Calculated properties

Q: What does r2SCAN give for cubic Ba$_{2}$ZrSnO$_{6}$ in Fm-3m (temperature: 300 K)?
A: The phonon frequency below which 50% of the heat is carried is 92 cm⁻¹ and the phonon frequency below which 90% of the heat is carried is 289 cm⁻¹.

Q: What does r2SCAN+rVV10 give for rhombohedral CdGaSbTe in R3m (temperature: 600 K)?
A: The phonon frequency below which 50% of the heat is carried is 39 cm⁻¹ and the phonon frequency below which 90% of the heat is carried is 84 cm⁻¹.

Q: What does r2SCAN give for orthorhombic SrScAsH$_{2}$ in Cmcm (temperature: 300 K)?
A: The phonon frequency below which 50% of the heat is carried is 83 cm⁻¹ and the phonon frequency below which 90% of the heat is carried is 177 cm⁻¹.

Task: estimate the r2SCAN+rVV10 result for tetragonal CdAs$_{2}$ in P4$_{1}$2$_{1}$2 (temperature: 300 K).
Answer: phonon frequency below which 50% of the heat is carried 26 cm⁻¹ and phonon frequency below which 90% of the heat is carried 78 cm⁻¹